DFT results

Calculations on the C–B complex (CO–BSi) in quartz (SiO2) (P3221) (charge 0, spin 1/2, about C1 symmetry, nucleus: Si with 3 O at 1.62 to 1.63 Å and 1 C at 1.85 Å, 1.85 Å from the atom with the most spin) with r2SCAN on HSE06 geometries yield a spin density integrated over the atom's Voronoi cell of 0.028 electrons.
Calculations on substitutional Au (AuSi) in diamond cubic Si (Fd-3m) (charge 0, spin 1/2, about C1 symmetry, nucleus: Si with 3 Si at 2.33 to 2.38 Å and 1 Au at 2.44 Å, 3.97 Å from the atom with the most spin) with DD-PBE0 on HSE06 geometries (remark: not the lowest state that a search found; the ground state is unsure) yield a spin density integrated over the atom's Voronoi cell of 0.147 electrons.
With HSE06, we obtain for Fe substituting for Si (FeSi) in 4H-SiC (4H polytype, charge +1, spin 3/2, on the hexagonal site of Si, about C3v symmetry, nucleus: Si with 4 C at 1.87 to 1.91 Å, 3.09 Å from the atom with the most spin, mean of 6 alike) (remark: the ground state is unsure) a spin density integrated over the atom's Voronoi cell of 0.010 electrons, a l = 0 projected spin population in the atom's PAW sphere of 0.003 electrons, a p contribution to the site's PAW-sphere spin magnetisation of 0.006 electrons and a Nd↑ − Nd↓ in the atom's PAW sphere of -0.002 electrons.
With HSE06, we obtain for interstitial B in monoclinic HfO2 (P21/c) (charge +2, spin 1/2, about C1 symmetry, nucleus: Hf with 7 O at 2.05 to 2.27 Å, 2.91 Å from the atom with the most spin) (remark: this charge is never the stable one) a spin density integrated over the atom's Voronoi cell of 0.097 electrons, a l = 0 projected spin population in the atom's PAW sphere of 0.001 electrons, a p contribution to the site's PAW-sphere spin magnetisation of 0.003 electrons and a Nd↑ − Nd↓ in the atom's PAW sphere of 0.066 electrons.
Calculations on the C–Al complex (CSi–AlSi) in beta-Si3N4 (P63/m) (charge 0, spin 1/2, about C1 symmetry, nucleus: Si with 4 N at 1.72 to 1.74 Å, 1.72 Å from the atom with the most spin, the lower in isotropic coupling's size of 2 such) with DD-PBE0 on HSE06 geometries yield a spin density integrated over the atom's Voronoi cell of 0.011 electrons.